## SrInPaO5 in C2/c
DFT-r2SCAN results
electron effective mass: 0.68 m_0

## CsRbHg2F8 in I-4
DFT-r2SCAN results
electron effective mass: 25.00 m_0

## TaWTeSe3 in Pm
r²SCAN+rVV10 results
electron effective mass: 0.84 m_0

## KBaUCl6 in P-31c
r²SCAN+U results
electron effective mass: 9.90 m_0

## C15H12N2O3 in P2_1
r²SCAN+rVV10 results
electron effective mass: 7.70 m_0

## high-temperature clinopyroxene LiCrSi2O6
r²SCAN+U results
electron effective mass: 5.80 m_0

## MgCd5As2Cl6 in P-3m1
r²SCAN+rVV10 results
electron effective mass: 0.27 m_0

## MgAl2O4 in R3m
DFT-r2SCAN results
electron effective mass: 0.40 m_0

## KPb2LaSe4 in P2/m
r²SCAN+rVV10 results
electron effective mass: 0.41 m_0

## TlMn2SbCl8 in C2/m
r²SCAN+U+rVV10 results
electron effective mass: 0.97 m_0

## C14H13N3O6 in P2_1
r²SCAN+rVV10 results
electron effective mass: 22.00 m_0

## CaCr2O(PO4)2 in Pnma
r²SCAN+U results
electron effective mass: 7.70 m_0